Simulation summary

According to r2SCAN, Gd4UN5 [I4/m] has a formation energy of -1.8 eV per atom.
According to r²SCAN+rVV10, Ag2RhBr6 [P-31m, No. 162] has a zz component of the Ag electric-field-gradient tensor in its principal axis system of 1.33 ×10²¹ V/m², an asymmetry parameter η of the Ag EFG tensor of 0.00, a zz component of the Rh electric-field-gradient tensor in its principal axis system of 1.73 ×10²¹ V/m², an asymmetry parameter η of the Rh EFG tensor of 0.00, a zz component of the Br electric-field-gradient tensor in its principal axis system of 28.9 ×10²¹ V/m² and an asymmetry parameter η of the Br EFG tensor of 0.13.
According to r²SCAN+rVV10, C48H26S2 [C2, No. 5] has a me* (DOS) of 9.5 m0, a 300 K effective density of conduction-band states NC of 7.4e+20 per cm³, an energy separation between the two lowest conduction bands of 0.04 eV, a hole effective mass of 2.5 m0, a density of states effective mass of holes of 2.7 m0 and an effective density of states in the valence band at 300 K of 1.1e+20 per cm³.
At the r2SCAN level, Sc3RuAu2 [P4/mmm] shows an avg. Bader vol. (Sc) of 10.6 Å3, an avg. Bader vol. (Ru) of 24.3 Å3 and an avg. Bader vol. (Au) of 26.8 Å3.
According to r²SCAN+rVV10, the 121Sb Mössbauer spectrum of CsGaSb2 [C2/c, No. 15] has a Sb Mössbauer isomer shift with respect to InSb of -0.69 mm/s, a nuclear quadrupole coupling constant of antimony of -11.17 mm/s, a zz component of the Sb electric-field-gradient tensor in its principal axis system of 25.5 ×10²¹ V/m² and an asymmetry parameter η of the Sb EFG tensor of 0.84.
At the r²SCAN+rVV10 level, AgSn2SbSe4 [P2/m, No. 10] shows a reflectivity (450 nm) of 54 %, a reflectivity (550 nm) of 58 %, a reflectivity (633 nm) of 61 % and a reflectivity (650 nm) of 61 %.
According to HSE06, CsThS2F [P21/m, No. 11] has a calculated E_gap of 3.9 eV.
At the r2SCAN level, Mg3Pd4Sn [I4/mmm] shows a zz component of the Pd electric-field-gradient tensor in its principal axis system of -0.85 ×10²¹ V/m², an asymmetry parameter η of the Pd EFG tensor of 0.78, a magnitude of e²qQ/h at the Pd site of 13.5 MHz and a Pd NQR frequency ν_NQR (highest line) of 3.71 MHz.
According to r²SCAN+rVV10, Cs2LiGdCl6 [Fm-3m] has a ΔE_hull of 0.0 meV atom⁻¹, an atomisation energy per atom of 4.05 eV per atom and a mass per unit volume of 3.76 g/cm3.
According to r2SCAN, Zr2TaPd [P4/mmm, No. 123] has a Drude plasma energy ħΩ_p of 5.05 eV, a √⟨v_F²⟩ of 4.82 ×10⁵ m/s, a ρ0λ product of 9.97 ×10⁻¹⁶ Ω m², an ωp,min of 4.08 eV, a largest principal value of ωp of 5.47 eV and a ρλ product along the best axis of 8.79 ×10⁻¹⁶ Ω m².
At the r2SCAN level, WTe3O12 [P-1, No. 2] shows a zz component of the W electric-field-gradient tensor in its principal axis system of -3.93 ×10²¹ V/m² and an asymmetry parameter η of the W EFG tensor of 0.50.
According to HSE06, C8H7BrO2 [P21, No. 4] has a calculated E_gap of 3.8 eV.
At the r²SCAN+rVV10 level, C12H11BrN2O2S [P-1, No. 2] shows a shortest H–O bond length of 0.98 Å, a shortest H–N bond length of 1.03 Å, a shortest C–H bond length of 1.08 Å, a shortest C–O bond length of 1.24 Å, a shortest C–N bond length of 1.33 Å and a dNN(C–C) of 1.37 Å.
According to r2SCAN, PdAl4Ge [I41/amd, No. 141] has a C11 of 123 GPa, a C12 of 80.1 GPa, a C13 of 78.3 GPa, a C33 of 144 GPa, a C44 of 61.3 GPa and a C66 of 56.4 GPa.
According to r2SCAN, LiYbPd2Sn4 [Amm2] has an avg. Bader vol. (Li) of 4.3 Å3, an avg. Bader vol. (Yb) of 17.2 Å3, an avg. Bader vol. (Pd) of 23.4 Å3 and an avg. Bader vol. (Sn) of 26.6 Å3.
According to r²SCAN+rVV10, Ba2CuAu3Bi4 [P-4m2, No. 115] has an average Ba Bader charge of 1.33 e, an average Cu Bader charge of -0.07 e, an average Au Bader charge of -0.81 e and an average Bi Bader charge of -0.04 e.
According to r2SCAN, Ba6Ag3Ge5 [Cm] has a density of states at the Fermi level of 0.29 per eV per atom.
According to r2SCAN, L12 Cu3Al [Pm-3m, No. 221] has a reflectivity (450 nm) of 51 %, a reflectivity (550 nm) of 33 %, a reflectivity (633 nm) of 89 % and a reflectivity (650 nm) of 91 %.
At the r2SCAN level, ScAuAl [P-62c, No. 190] shows a zz component of the Sc electric-field-gradient tensor in its principal axis system of 1.76 ×10²¹ V/m², an asymmetry parameter η of the Sc EFG tensor of 0.92, a magnitude of e²qQ/h at the Sc site of 9.37 MHz, a Sc NQR frequency ν_NQR (highest line) of 1.82 MHz, a zz component of the Al electric-field-gradient tensor in its principal axis system of 1.11 ×10²¹ V/m² and an asymmetry parameter η of the Al EFG tensor of 0.94.
According to r2SCAN, KLi2Au2As2 [R-3m] has an asymmetry parameter η of the As EFG tensor of 0.00, a magnitude of e²qQ/h at the As site of 154 MHz and an As NQR frequency ν_NQR (highest line) of 77.1 MHz.
At the r2SCAN level, Ti2MoGe2 [P4/mbm, No. 127] shows an imaginary part of the dielectric constant due to interband transitions at 3 eV of 18 and an imaginary part of the dielectric constant due to interband transitions at 5 eV of 9.6.
According to r2SCAN, Sc2IrAu [P4/mmm, No. 123] has a formation energy of -1.0 eV per atom.
At the r2SCAN level, Zr2Fe3Ru [P63/mmc, No. 194] shows a G of 70.3 GPa, a Young's modulus of elasticity of 183 GPa, a Poisson's coefficient ν of 0.30, a mass per unit volume of 8.12 g/cm3, an incompressibility K of 154 GPa and a universal elastic anisotropy index of 0.09.
At the r²SCAN+rVV10 level, Na2Ag2PuTe4 [C2/m, No. 12] shows an avg. Bader vol. (Na) of 10.5 Å3, an avg. Bader vol. (Ag) of 21.5 Å3, an avg. Bader vol. (Pu) of 21.8 Å3 and an avg. Bader vol. (Te) of 42.0 Å3.